With PBEsol on r²SCAN+rVV10 geometries, we obtain for a perovskite superlattice with SrTiO3 and CaHfO3 layered parallel to the (111) plane (1 and 1 cation planes in turn, stress-free, space group Pc, pseudocubic axes a ≤ b ≤ c) (remark: not checked against measurements) an average strontium Born charge along a of 2.45 e, an average Z*bb(Sr) of 2.51 e, an average Born effective charge of Sr along the c axis of 2.51 e, an average calcium Born charge along a of 2.44 e, an average Z*bb(Ca) of 2.48 e and an average Born effective charge of Ca along the c axis of 2.48 e.

With PBEsol on r²SCAN+rVV10 geometries, we obtain for SrTiO3 with the perovskite structure ((110)-oriented film under -0.5% biaxial strain, monoclinic Cm phase, pseudocubic axes with a ≤ b) (remark: not checked against measurements; its symmetry isn't settled) an average strontium Born charge along a of 2.55 e, an average Z*bb(Sr) of 2.56 e, an average Born effective charge of Sr along the c axis of 2.53 e, an average titanium Born charge along a of 7.23 e, an average Z*bb(Ti) of 7.23 e and an average Born effective charge of Ti along the c axis of 7.30 e.

Calculations on Sr-deficient SrHfO3 perovskite (1 Sr vacancy and 2 H on interstitial sites per 8 f.u.) (lowest-energy configuration found, zero stress, space group Pm, pseudocubic axes with a ≤ b ≤ c) with PBEsol on r²SCAN+rVV10 geometries (remark: not checked against measurements) yield an average strontium Born charge along a of 2.48 e, an average Z*bb(Sr) of 2.50 e, an average Born effective charge of Sr along the c axis of 2.53 e, an average hafnium Born charge along a of 5.74 e, an average Z*bb(Hf) of 5.79 e and an average Born effective charge of Hf along the c axis of 5.33 e.

Calculations on RP Sr2HfO4 (P42/ncm space group, no applied stress, a ≤ b in the frame of the ideal RP cell) with PBEsol on r²SCAN+rVV10 geometries (remark: not checked against measurements) yield an average strontium Born charge along a of 2.36 e, an average Z*bb(Sr) of 2.36 e, an average Born effective charge of Sr along the c axis of 2.63 e, an average hafnium Born charge along a of 5.66 e, an average Z*bb(Hf) of 5.66 e and an average Born effective charge of Hf along the c axis of 4.93 e.

With PBEsol on r²SCAN+rVV10 geometries, we obtain for SrTiO3 with the perovskite structure ((111) film clamped to the lattice of CaRuO3, space group P-1, pseudocubic axes a ≤ b ≤ c) (remark: not checked against measurements) an average strontium Born charge along a of 2.52 e, an average Z*bb(Sr) of 2.55 e, an average Born effective charge of Sr along the c axis of 2.55 e, an average titanium Born charge along a of 7.26 e, an average Z*bb(Ti) of 7.27 e and an average Born effective charge of Ti along the c axis of 7.26 e.

Calculations on the 8-formula-unit SrTiO3 perovskite supercell with 4 La substituted for Sr and 4 Sc for Ti (one SQS supercell relaxed to zero stress, P1 symmetry, pseudocubic a ≤ b ≤ c) with PBEsol on r²SCAN+rVV10 geometries (remark: not checked against measurements) yield an average strontium Born charge along a of 2.59 e, an average Z*bb(Sr) of 2.69 e, an average Born effective charge of Sr along the c axis of 2.51 e, an average lanthanum Born charge along a of 4.06 e, an average Z*bb(La) of 4.10 e and an average Born effective charge of La along the c axis of 4.35 e.

With PBEsol on r²SCAN+rVV10 geometries, we obtain for RP Sr2TiO4 ((001) film at -3% biaxial strain, space group Cmce, the ideal Ruddlesden-Popper cell's axes a ≤ b) (remark: not checked against measurements) an average strontium Born charge along a of 2.41 e, an average Z*bb(Sr) of 2.41 e, an average Born effective charge of Sr along the c axis of 2.68 e, an average titanium Born charge along a of 7.33 e, an average Z*bb(Ti) of 7.33 e and an average Born effective charge of Ti along the c axis of 4.81 e.

Calculations on RP Sr5Ti4O13 ((001) film at -0.5% biaxial strain, space group Ccce, the ideal Ruddlesden-Popper cell's axes a ≤ b) with PBEsol on r²SCAN+rVV10 geometries (remark: not checked against measurements) yield an average strontium Born charge along a of 2.48 e, an average Z*bb(Sr) of 2.48 e, an average Born effective charge of Sr along the c axis of 2.66 e, an average titanium Born charge along a of 7.22 e, an average Z*bb(Ti) of 7.22 e and an average Born effective charge of Ti along the c axis of 6.34 e.